Computed values

When TaSiC2 (space group #160) is calculated with PET-OMAD-S (machine-learned potential), the lowest q = 0 optical phonon frequency ν_opt (minus sign if imaginary) is 137.4 cm-1.